Simulation summary

formula  system  method  remark  net s spin on the atom (in its PAW sphere) [electrons]  net p spin on the atom (in its PAW sphere) [electrons]
low-density a-InGaZnO4 model with ρ = 5.24 g·cm⁻³  O atom (neighbours Zn at 1.92 Å (which has 3 O), In at 2.12 Å (5 O), In at 2.22 Å (5 O), In at 2.33 Å (6 O); 2.38 Å from the defect) at an O vacancy holding two H (charge +1; as two H on metals; the missing O was bonded to 2 In and 2 Zn; nearest metals In at 2.0 Å, In at 2.2 Å, Zn at 2.2 Å, Zn at 2.3 Å and Ga at 3.4 Å)  HSE06 on r2SCAN geometries  a learned potential made the glass; this form is never the stable one in HSE06  0.005  0.128